Calculated properties

DFT-PBEsol gives Fe at the Si position in 3C-silicon carbide in F-43m, no. 216 (+2 charge state with 2 unpaired e⁻) (remark: from a small supercell, whose images affect the defect strongly; one k-point may split these falsely by several percent) a smallest eigenvalue of the on-site force-constant matrix of Fe of 23.1 eV/Å², a middle eigenvalue of the on-site force-constant matrix of Fe of 23.1 eV/Å² and a Fe self-force constant along the stiffest principal axis of 23.4 eV/Å².